ordered Sn0.25Ge0.75Se0.75Te0.25 [Amm2] was studied in HSE06, where its a-axis lattice constant equals 4.108 angstrom, its lattice parameter b equals 8.221 angstrom, its c lattice constant equals 11.87 angstrom, its D_calc equals 5.810 g/cm^3, its avg. NN distance rNN equals 2.681 angstrom and its average distance from Te to its 6 nearest neighbors equals 3.008 angstrom.
Within r2SCAN, Ag2In [Pnma] is found to have an a-axis lattice constant of 6.007 angstrom, a lattice parameter b of 4.245 angstrom, a c lattice constant of 8.878 angstrom, a D_calc of 9.700 g/cm^3, an avg. NN distance rNN of 2.932 angstrom and a minimum nearest-neighbour distance of 2.918 angstrom.
Arsenic replacing nitrogen (As_N) (site 2 of 3) in Zr6CN5 [C2/m] (dopant: As, 20%) was studied in r2SCAN, where its a-axis lattice constant equals 5.835 angstrom, its lattice parameter b equals 10.16 angstrom, its c lattice constant equals 5.860 angstrom, its mean distance between the dopant and its 6 nearest neighbours equals 2.586 angstrom and its change in average atomic volume equals 11.37 %.
Hf substituting for Zr in ZrMnFeP2 [I-4m2] (1 in 5) was studied in r2SCAN, where its a-axis lattice constant equals 3.774 angstrom, its c lattice constant equals 9.002 angstrom, its mean distance between the dopant and its 16 nearest neighbours equals 2.920 angstrom and its change in average atomic volume equals -0.316 %.